First-principles data

- K2GaNpCl6 in R3: r²SCAN+rVV10 local magnetic moment on Np 3.68 μ_B